First-principles data

Q: What does the bands' velocities (r²SCAN, with PBEsol's spin-orbit correction) give for C1 N1 Ta2 (space group P6_3/mmc, No. 194) (spin-orbit: if heavy)?
A: The plasma frequency (r2SCAN, with any SOC correction) is 4.46 eV.

Q: What does r²SCAN with independent particles and r²SCANh's gap, at long wavelengths give for Ba1 S5 Se1 Sr1 Zr2 (space group P2_1/m, No. 11) (gap: own, wavelength: 1550, thickness: 500)?
A: The long-wavelength refractive index (IPA) is 2.62 and the long-wavelength birefringence in the independent-particle approximation is 0.185.

Task: estimate the r2SCAN result for KAuO2 (space group Cmce).
Answer: formation energy per atom -0.92 eV per atom

Q: What does HSE06 give for GeSiO4 (space group I-4) (temperature: 300)?
A: The largest principal value of the lattice thermal conductivity tensor at room temperature (HSE06, phonon BTE) is 11.59 W/(m·K), the orientation-averaged phonon thermal conductivity at room temperature excluding phonon-isotope scattering (BTE with the HSE06 hybrid functional) is 10.60 W/(m·K), the four-phonon scattering fraction for heat-carrying phonons at room temperature (BTE, HSE06) is 41.9 %, the cutoff MFP giving half of the total lattice thermal conductivity at room temperature by the BTE with the HSE06 hybrid functional is 17.5 nm, the κ_lat (a axis, 300 K, HSE06 BTE) is 11.59 W/(m·K) and the HSE06-BTE κ_l ∥ b at room temperature is 11.59 W/(m·K).

Task: estimate the PBEsol result for Co1 Fe1 Pd2 (space group P4/mmm, No. 123).
Answer: electron-phonon resistivity at room temperature along the direction of highest conductivity 2.61 μΩ·cm, mean spin polarisation of the phonon-limited current 92 %, magnitude of the mean phonon-limited current spin polarization 92 % and maximum spin polarization of the phonon-limited current over all directions 95 %

Q: What does r2SCAN give for Br1 I1 Pd1 (space group R-3, No. 148)?
A: The formation energy per atom is -0.31 eV per atom.

Task: estimate the r2SCAN result for TlBi (space group P21/m).
Answer: electrical resistivity of a square nanowire 8 nm wide at room temperature (r2SCAN) 52.4 μΩ·cm

Task: estimate the HSE06 result for MgSnO2F2 (space group Pmmm).
Answer: calculated energy band gap 3.65 eV

Q: What does HSE06 give for DyBiO2Cl2 (space group Pmma)?
A: The mean atomic volume is 18.9 Å3/atom.

Task: estimate the r2SCAN result for Ag1 F1 Sr1 Te1 (space group P4/nmm, No. 129).
Answer: K_0 52 GPa

Q: What does HSE06 give for wurtzite BeS (space group P63mc)?
A: The calculated min. direct gap is 6.24 eV.

Q: What does r²SCAN+rVV10 give for Ag1 Bi3(10-14) surface (space group R-3m, No. 166)?
A: The surface formation energy is 0.48 J/m2.

Q: What does r²SCAN+rVV10 give for Ba6 O11 Pd1 Ti2 (space group Immm, No. 71)?
A: The formation energy per atom is -3.03 eV per atom.

Task: estimate the Boltzmann equation in r²SCAN+U result for K1 Ni1 O2 (space group P-1, No. 2) (temperature: 300) (remark: without scattering by spins).
Answer: average lattice thermal conductivity at room temperature (r2SCAN+U) 4.72 W/(m·K), lattice thermal conductivity along the least conductive direction at room temperature (BTE, r2SCAN+U) 1.64 W/(m·K) and lattice thermal conductivity anisotropy κ_max/κ_min at room temperature (r2SCAN+U, BTE) 5.90

Task: estimate the r2SCAN result for Ba1 La2 O5 Zn1 (space group I4/mcm, No. 140).
Answer: K_0 118 GPa

Task: estimate the r²SCAN+rVV10 result for Cs2 Sn1 Te4 (space group C2, No. 5).
Answer: formation energy per atom -0.68 eV per atom